Simulation summary

r²SCAN gives La2C2N4IBr (Pm) an average nearest-neighbor distance around Br (CN = 16) of 3.450 Å and an average nearest-neighbor distance around I (CN = 16) of 3.460 Å.